Task: estimate the DFT (r2SCAN) result for Ag3 Bi1 O4 (space group P4̄3n, no. 218).
Answer: Drude plasma energy ħΩ_p 2.08 eV, root-mean-square Fermi velocity 2.21 ×10⁵ m/s and ρλ 28.2 ×10⁻¹⁶ Ω m²

Q: What does DFT (r2SCAN) give for Hg2Pt3O8 (space group R-3m)?
A: The r²SCAN bandgap excluding SOC is 1.02 eV.

Task: estimate the DFT (r2SCAN) result for Ag2 Ba1 Zn2 (space group I4/mmm, no. 139).
Answer: formation energy from the elements -0.2 eV atom⁻¹

Task: estimate the DFT (r2SCAN) result for Mg2 Pt2 Zn1 (space group Immm, no. 71).
Answer: main component Vzz of the EFG tensor at Mg -1.40 ×10²¹ V/m², asymmetry parameter η of the Mg EFG tensor 0.51, Mg NQCC (absolute value) 6.71 MHz, highest Mg NQR frequency 1.93 MHz, main component Vzz of the EFG tensor at Zn 11.5 ×10²¹ V/m² and asymmetry parameter η of the Zn EFG tensor 0.76

Task: estimate the DFT (r2SCAN) result for Cr1 Mn1 Ni4 Sn2 (space group R3̄m, no. 166).
Answer: density of states at the Fermi energy including spin-orbit interaction 0.56 per eV per atom

Q: What does DFT (r2SCAN) give for Au1 Pt2 (space group I4/mmm, no. 139)?
A: The Drude plasma energy ħΩ_p is 6.16 eV, the root-mean-square Fermi velocity is 4.33 ×10⁵ m/s, the ρλ is 6.79 ×10⁻¹⁶ Ω m², the lowest plasma frequency ωp is 5.36 eV, the largest intraband plasma frequency is 6.52 eV and the ρλ product along the best axis is 6.28 ×10⁻¹⁶ Ω m².

Task: estimate the DFT (r2SCAN) result for Eu2(CO3)3 (space group C2).
Answer: electron effective mass in a direction tilted 18 degrees from the perpendicular to the ab plane 20 m0 and electron effective mass at 18° from the a axis 49 m0

Q: What does r²SCAN+U give for CsBaCoF6 (space group Imma)?
A: The NN Co–F separation is 1.89 Å, the NN Ba–F separation is 2.51 Å and the NN Cs–F separation is 2.90 Å.